Computed values

Hf1 Mg1 Pd1 Pt1 (110) (F4̄3m, No. 216), film thickness 6.8 Å; HISS (remark: doubtful: it includes the strain energy of another functional's geometry); surface formation energy: 1.49 J/m²
Sr2Pb4Te3Se3 (C2/m); HSE06; crystallographic density Dx: 6.850 g cm⁻³; average nearest-neighbor distance ⟨dNN⟩: 3.127 Å; lattice parameter a: 7.840 Å; cell length b: 13.59 Å; lattice parameter c: 7.816 Å; β angle of the conventional unit cell: 109.1 degrees
USi₃ (uranium trisilicide) (Pm3̄m, No. 221); r²SCAN+SOC; density of states within about 0.4 eV of the Fermi energy: 0.783 states/eV per atom
Cu6 Mn1 Pt2 (100) (C2/m, No. 12), film thickness 21.0 Å; r2SCAN (remark: not the ground state); net magnetic moment μ: 0.48 μ_B/atom
Fe1 Ir5 (Cmmm, No. 65), neutral V_Fe defect, 48 atoms/cell; PBEsol; density of states within about 0.4 eV of the Fermi energy: 1.081 states/eV per atom; spin polarization P close to the Fermi level: 0.39 %; total spin magnetic moment of the cell: 2.336 μB; maximum site-projected spin moment: 2.167 μB
La3GaO (C2/m), neutral La vacancy (15-fold site), 30-atom cell; PBEsol; density of states within about 0.4 eV of the Fermi energy: 0.945 states/eV per atom
C4 Mo1 Ti2 Zr1 (112̄0) (R3m, No. 160), film thickness 6.2 Å; PBEsol+DMFT; largest long-lived d-shell local moment in the paramagnetic state: 0.107 μB; maximum instantaneous local moment of a d shell: 1.717 μB; quasiparticle mass enhancement factor m*/mb: 1.070
CeRh3B2 (P6/mmm); r2SCAN; density of states within about 0.4 eV of the Fermi energy: 0.571 states/eV per atom; spin polarization P close to the Fermi level: 27.84 %; maximum site-projected spin moment: 0.911 μB [measured: ordered moment = 0.56 μB (for Ce, polarized neutron diffraction)]
La1 Se1 Sn1 (100) (I4/mmm, No. 139), film thickness 8.4 Å; HSE06; computed bandgap: 0.00 eV
Ni1 O4 Zn3 (Cmmm, No. 65); HSE06 (remark: not the ground state); θD from the mean sound velocity: 539.4 K
Co2 Fe6 N1, (101)-oriented slab, slab thickness of about 8 Å, surface indexed in the ordered cell; r2SCAN; net magnetic moment μ: 2.32 μ_B/atom
YRhGe (Pnma), (110) surface, 7.2 Å film; r2SCAN; surface formation energy: 1.73 J/m²
As2 B5 In1 N4 (Cm, No. 8), neutral V_B defect (site 2 of 5), 36-atom supercell, elemental reference states; PET-OMat-S (machine-learned potential); formation energy: -0.94 eV
Mg1 Sr2 Zn1 (112̄0) (R3m, No. 160), film thickness 4.7 Å; r²SCAN+SOC (remark: doubtful: it includes the strain energy of another functional's geometry); surface formation energy: 0.50 J/m²
Bi3 Ni1 (010) (Pnma, No. 62), film thickness 10.2 Å; HISS; computed bandgap: 0.00 eV [measured: bulk Bi3 Ni1 (orthorhombic, Pnma): band gap = 0 eV (a metal, no gap)]
Al1 As2 In3 Sb2 (P1, No. 1), neutral V_Sb defect (next to 1 Al and 3 In), 32 atoms/cell; HSE06; computed maximum gap around the Fermi energy: 0.239 eV; computed energy gap between occupied and unoccupied states: 0.239 eV; total spin magnetic moment of the cell: 0.999 μB; maximum site-projected spin moment: 0.207 μB
Ba1 Cd1 Ga2 Li1 (C2, No. 5); r2SCAN; density of states within about 0.4 eV of the Fermi energy: 0.546 states/eV per atom
VMo (Pm-3m), (110) surface, 10.7 Å film; LDA (VWN) (remark: doubtful: it includes the strain energy of another functional's geometry); surface formation energy: 3.12 J/m²
K2 Na1 Nb1 Se4 (100) (I4̄2m, No. 121), film thickness 12.0 Å; HSE06; IP: 6.15 eV
Cd8 S3 Se5 (P3m1, No. 156), neutral Seᵢ defect, 48 atoms/cell; HSEsol; computed maximum gap around the Fermi energy: 1.401 eV; computed energy gap between occupied and unoccupied states: 1.401 eV
B4 Ga1 P4 Sb1 (Imm2, No. 44), neutral V_B defect (site 2 of 4), 50-atom supercell, elemental reference states; r2SCAN; formation energy: 0.92 eV
Ir3 Rh1, (0001)-oriented slab, thickness ≈ 11 Å, Zn substituted for the outermost Ir; LDA; work function: 5.02 eV
V3Mo5 (P4/mmm); PET-MAD-S 1.6 (machine-learned potential); incompressibility: 184 GPa
Bi1 O3 V1 (Pnma, No. 62); r2SCAN; maximum site-projected spin moment: 1.650 μB
Al1 Co2 Zr2 (100) (P4/mbm, No. 127), film thickness 10.3 Å; SOGGA; density of states within about 0.2 eV of the Fermi energy: 0.847 states/eV per atom
As2 B1 Ga2 Sb1 (Imm2, No. 44); HSEsol+SOC; computed bandgap: 1.17 eV
matlockite-type europium oxychloride, H_O defect, 1 in every 8 substituted; HSE06 (remark: doubtful: the run may have ended in a false, metastable or unconverged electronic or spin state); substitution energy E_sub: 3.32 eV
Ag4 Pt7 (001) (C2/m, No. 12), film thickness 20.1 Å; r2SCAN; density of states within about 0.2 eV of the Fermi energy: 0.783 states/eV per atom
Cs₂WBr₆ (cesium hexabromotungstate(IV)) (Fm3̄m, No. 225), (111) surface plane, film thickness 12.2 Å; r²SCAN+rVV10 (remark: doubtful: it includes the strain energy of another functional's geometry); surface formation energy: 0.17 J/m²
Hf1 N7 Ti4 Zr2 (R3m, No. 160); HSE06; ΔEf: -1.78 eV per atom
Mg1 Rh1 Zn1 Zr1 (F4̄3m, No. 216), Cd_Mg defect, 1 in every 8 substituted; PBEsol; substitution energy E_sub: 0.38 eV
Al1 As5 Ga7 P3 (Cm, No. 8), Te_As defect (site 4 of 5), 1 in every 10 substituted; r2SCAN; lattice parameter a: 13.20 Å; cell length b: 3.989 Å; lattice parameter c: 13.79 Å; average of the 4 shortest interatomic distances from the doping site: 2.678 Å; change in average atomic volume: 2.417 %